r2SCAN meta-GGA run on CdHgZn2S4 in #82 finished: wavenumber of the lowest-lying optical phonon at the Brillouin zone centre (negative if imaginary) = 47.54 cm-1
PET-OMat-S (machine-learned potential) run on Cd4SnTe5 in #139 finished: C44 = 16.99 GPa, Hill-averaged Poisson ratio = 0.298, v_L (polycrystal) = 3.234 km/s, transverse elastic wave velocity in the polycrystal = 1.735 km/s, Θ_D (elastic) = 186.5 K
HSE06 hybrid DFT run on CuInAl2Ga2O8 in Imm2 (remark: doubtful: it includes the strain energy of another functional's geometry) finished: mixing energy relative to CuInAl4O8 and CuInGa4O8 in the F-43m structure = 4.856 meV per atom
DFT (PBEsol) run on NaGaSe2 in P-3m1 finished: calculated E_g = 0.79 eV